{"compound": "Nb2MoIr", "space_group": "Fm-3m", "method": "DFT-LDA", "formation energy [eV per atom]": -0.28}